Calculated properties

## monoclinic Sc3Pd2Ge4 in C2/m
DFT (r2SCAN) results
average interband contribution to Im(ε) in the 800–2500 nm range: 27

## orthorhombic Sc3Au2Sn in Cmmm
DFT (r2SCAN) results
average interband contribution to Im(ε) in the 800–2500 nm range: 26

## Zr2Pd2P3 in C2/m
DFT (r2SCAN) results
average interband contribution to Im(ε) in the 800–2500 nm range: 33

## hexagonal Au2Ge3 in P63/mmc
DFT (r2SCAN) results
average interband contribution to Im(ε) in the 800–2500 nm range: 62

## Sc3MoB7 in Cmcm
DFT (r2SCAN) results
average interband contribution to Im(ε) in the 800–2500 nm range: 28

## monoclinic Y2WMoC3 in Cm
DFT (r2SCAN) results
average interband contribution to Im(ε) in the 800–2500 nm range: 26

## hexagonal Zr5Sn3S in P63/mcm
DFT (r2SCAN) results
average interband contribution to Im(ε) in the 800–2500 nm range: 32

## orthorhombic Y2Pd3Pt3 in Pmmm
DFT (r2SCAN) results
average interband contribution to Im(ε) in the 800–2500 nm range: 10

## Pt12AgSb3 in P4/mmm
DFT (r2SCAN) results
average interband contribution to Im(ε) in the 800–2500 nm range: 35

## tetragonal LaRu2GeAs in I4mm
DFT (r2SCAN) results
average interband contribution to Im(ε) in the 800–2500 nm range: 17

## triclinic Ag2PSe5 in P1
r2SCAN+rVV10 results
average interband contribution to Im(ε) in the 800–2500 nm range: 5.7

## tetragonal La2Pt4AgAs3 in P-4m2
DFT (r2SCAN) results
average interband contribution to Im(ε) in the 800–2500 nm range: 25

## orthorhombic ordered Hf0.75Ti0.25Ru in Pmmm
DFT (r2SCAN) results
average interband contribution to Im(ε) in the 800–2500 nm range: 23

## tetragonal WCo2Ni in P4/mmm
DFT (r2SCAN) results
average interband contribution to Im(ε) in the 800–2500 nm range: 48

## orthorhombic Ta3Ni4Si4 in Immm
DFT (r2SCAN) results
average interband contribution to Im(ε) in the 800–2500 nm range: 25

## tetragonal Y2CoPd in P4/mmm
DFT (r2SCAN) results
average interband contribution to Im(ε) in the 800–2500 nm range: 14